Simulation summary

Calculations on TiMoN (P3m1, trigonal) with DFT (PBEsol) yield an elastic-constant Debye temperature TD of 619.7 K.
Calculations on Ga4PSb3 (Pmm2, orthorhombic) (cell parameters taken from In4PSb3) with DFT (PBEsol) yield an elastic-constant Debye temperature TD of 240.1 K.